DFT results

- cubic As1 In6 O8 P1 [P23]: LDA (remark: doubtful: it includes the strain energy of another functional's geometry) formation enthalpy -1.32 eV atom⁻¹
- orthorhombic Nb2 V1 W3 [Cmmm]: r²SCAN electronic density of states near the Fermi level (within about 0.2 eV) 0.676 states/eV per atom